Crystal & Symmetry & Theory & Result \\
\hline
monoclinic Li$_5$CSe$_2$ & C2/m, #12 & DFT-PBEsol & ρ 2.64 g cm⁻³ \\
Cs2P4S11 & P1 & r²SCAN+rVV10 & ρ 2.75 g cm⁻³; decomposition energy (negative if stable) 12 meV/atom; cohesive energy of the solid 3.49 eV per atom \\
chalcopyrite lithium indium diselenide & - & HSEsol & enthalpy of formation -1.0 eV per atom \\
monoclinic KSeO$_3$ & P2$_1$/m, #11 & DFT-HSE06 & calculated VBM–CBM gap 5.2 eV \\
orthorhombic Nb$_3$B$_2$H$_3$ & Pmmn, #59 & DFT-r2SCAN & bulk modulus B 225 GPa \\
orthorhombic Li$_3$CrN$_3$ & C222$_1$, #20 & DFT-r2SCAN & ρ 2.75 g cm⁻³; decomposition energy (negative if stable) 131 meV/atom; cohesive energy of the solid 3.84 eV per atom \\
hexagonal CuMn$_3$Te$_3$Br & P6$_3$/mmc, #194 & DFT-r2SCAN & calculated direct gap E$_g$^dir 0.57 eV \\
MgSn(BO3)2 & R-3 & DFT-HSE06 & calculated VBM–CBM gap 5.8 eV \\